{"compound": "NbMo2Pt", "space_group": "P42/mmc, no. 131", "method": "PBEsol", "formation energy [eV atom⁻¹]": -0.2}